DFT results

compound  symmetry  case  functional  remark  result
cubic Li₂RhGa  F4̄3m, no. 216  -  RPBE  not checked against measurements  specific Sharvin conductance, (001) plane 0.776 ×10¹⁵ S/m²; specific Sharvin conductance, (110) plane 0.731 ×10¹⁵ S/m²; specific Sharvin conductance, (111) plane 0.734 ×10¹⁵ S/m²; orientation-averaged ballistic conductance per unit area 0.750 ×10¹⁵ S/m²
4H-SiC  -  pair made of the hydrogen interstitial and the oxygen interstitial, 4H polytype, charge -1, atom: C with 1 O at 1.41 Å and 3 Si at 1.85 to 1.86 Å, 1.4 Å from the defect  r2SCAN meta-GGA  -  ground-state Bader charge of C -1.50 e; Δq_Bader(C) relative to the pristine bulk 1.23 e